Simulation summary

We ran r2SCAN molecular dynamics on the recoil ejection of Br from the surface of bare buckled-dimer Ge(100)-p(2×2) + Br (3.1 nm⁻²) (primary knock-on atom Br in the topmost position, 1 Br–Ge bond to the slab, directed along the normal toward vacuum, 1.28 nm² cell, 0 K) (remark: this method missed its lab check on differences between elements' cohesive energies) and found that its threshold energy for recoil ejection is 3.78 eV and its ratio of threshold recoil energy to frozen-atom removal energy is 1.17.

When the recoil ejection of AlF from the surface of F-modified α-Al2O3(0001) (O → 2 F, 5.1 nm⁻², from the bare surface) (AlF with its bridging ligands kicked collectively along the outward normal, 2 Al–O + 2 Al–F + 1 F–Al bonds to the surface, Al depth 1.70 Å below the top atom, cell area 1.37 nm², 0 K) is calculated with r2SCAN molecular dynamics (remark: not checked against measurements; it passes close to another atom; a weaker kick sends it skimming sideways, and might free it in the end; the threshold for a recoil of one of its atoms alone could be quite different), the threshold recoil energy at which the Al leaves as AlF2 is 15.5 eV.

We ran r2SCAN molecular dynamics on the recoil ejection of Ti from the surface of initially bare TiN(100) surface with N replaced by 3 F (1.4 per nm²) (θ = 0° kick along the outward normal to Ti, anchored by 4 Ti-N and 1 Ti-F bonds, 2.04 Å below the highest atom, 0.71 nm² cell, 0 K) (remark: not checked against measurements; the free atom's calculated spin isn't the real one's) and found that its threshold energy for recoil ejection is 8.99 eV and its ratio of threshold recoil energy to frozen-atom removal energy is 1.07.

We ran r2SCAN molecular dynamics on the recoil ejection of SiO from the surface of Si0.5Ge0.5(100)-(2×1), with one H on each dimer atom, then modified (added O: 3.3 per nm²) (kick along the outward normal to the group SiO as a whole with ligands that it shared with its neighbours, which has 3 Si-Ge and 1 O-Si bonds to the surface and whose Si lies 3.54 Å below the highest atom, 1.22 nm² cell at 0 K) (remark: not checked against measurements; it probably has to squeeze past another atom; the threshold for a recoil of one of its atoms alone could be quite different) and found that its threshold energy for recoil ejection is 14.4 eV and its ratio of threshold recoil energy to frozen-atom removal energy is 1.86.